Within PBEsol on r2SCAN geometries, Cu diffusion by exchange with a vacancy in RhSi (Pnma, No. 62) (at a Rh lattice site with a paired Rh vacancy, cell axes ordered b < a < c) (remark: not checked against measurements; an upper bound; activation energies built on it missed their lab check) is found to have a migration barrier (along [010]) of 3.11 eV, a upper bound on the migration barrier (within the (001) plane) of 3.20 eV, a upper bound on the migration barrier (in all three dimensions) of 3.60 eV and a top of the highest hop in which the guest moves (above the lowest guest-vacancy pair) of 2.15 eV.